Computed values

Q: What does rev-vdW-DF2 give for the reaction CH2C(OH)CHCO* → CH2C(O)CHCO* + H* on Rh(111) (remark: not checked against measurements)?
A: The reaction energy with each species adsorbed separately is -0.21 eV.

Task: estimate the rev-vdW-DF2//r2SCAN+rVV10 result for the reaction H* + H* → H2(g) (recombinative desorption) at two neighbouring atoms of a step's edge (Si-H and Si-H) on H-terminated 4H-SiC(000-1) with bilayer steps (2.62 nm² cell) (remark: not checked against measurements; a structure isn't fully relaxed; its electronic state is in doubt).
Answer: reaction energy to the separated products 3.07 eV and product desorption energy 0.06 eV

Task: estimate the RPBE//rev-vdW-DF2 result for the dissociation of SiH2OC(CH3)(CHC(CH3)(O))* into SiHOC(CH3)(CHC(CH3)(O))* and H* on Si-terminated RhSi(011) (MnP structure, b < a < c setting) (remark: not checked against measurements).
Answer: reaction energy with each species adsorbed separately -0.26 eV

Q: What does r2SCAN+rVV10//rev-vdW-DF2 give for the reaction HI* → H* + I* on N/Ti-terminated TiN(100) (remark: not checked against measurements)?
A: The reaction energy with each species adsorbed separately is -1.61 eV.

Q: What does r2SCAN+rVV10//rev-vdW-DF2 give for bond scission in adsorbed SiHCl3 yielding SiCl3* + H* on the Si/Ti-terminated (131) plane of the C54 polymorph of TiSi2 (Miller indices for a < b < c) (remark: not checked against measurements)?
A: The reaction energy with each species adsorbed separately is -1.21 eV.

Task: estimate the r2SCAN+rVV10//rev-vdW-DF2 result for the reaction Al(CH3CH(CH2)CH3)Br* → Al(CH3CH(CH2)CH3)* + Br* on Al-terminated Al3Ti(110) (remark: this method puts whole depositions too far uphill).
Answer: reaction energy with each species adsorbed separately 0.19 eV

Q: What does ωB97M-V//r2SCAN+rVV10 with a CCSD(T) cluster correction give for the reaction Cl* + H* → HCl(g) (recombinative desorption) at the two atoms of one dimer (Si-Cl and Si-H) on Si(001)-(2×1) with spectator H adatoms and a single Ge atom buried directly below the reaction site (2.36 nm² cell) (remark: not checked against measurements)?
A: The reaction energy to the separated products is 3.04 eV.

Q: What does RPBE//rev-vdW-DF2 give for the reaction RuCl2(CO)3* + B* → RuCl(CO)3* + BCl* on the Ru(0001) surface (remark: this method puts whole depositions too far uphill)?
A: The reaction energy with each species adsorbed separately is -0.63 eV.

Q: What does RPBE//rev-vdW-DF2 give for decomposition of surface-bound CH2C(CH)CH to CH2C(C)CH* and H* on Ru/Si-terminated CsCl-type RuSi (110) (remark: not checked against measurements)?
A: The reaction energy with each species adsorbed separately is 0.36 eV.

Q: What does RPBE//r2SCAN+rVV10 give for the reaction SiMe2(NMe2)2 → SiMe2(NMe2)* + NMe2* (SiMe2(NMe2)2 = bis(dimethylamino)dimethylsilane) on bare Co(0001) slab (0.84 nm² cell) (remark: not checked against measurements)?
A: The reaction energy from the separated reactants to the adsorbed products, with the surface annealed is 1.32 eV.

Task: estimate the rev-vdW-DF2 result for the decomposition of adsorbed SiI2N(C(CH3)(NCH3))(CH3) to adsorbed SiIN(C(CH3)(NCH3))(CH3) and adsorbed I over Ni-terminated δ-Ni2Si(100) (indexed with b < a < c) (remark: not checked against measurements; an adsorbate has partly split).
Answer: reaction energy with each species adsorbed separately -1.05 eV

Q: What does rev-vdW-DF2 give for the fragmentation of surface-bound Mo(NH)Br2 into surface-bound MoBr2 and NH on the (001) face of beta-Mo2N terminated by molybdenum and nitrogen (remark: this method puts whole depositions too far uphill)?
A: The reaction energy with each species adsorbed separately is -0.21 eV.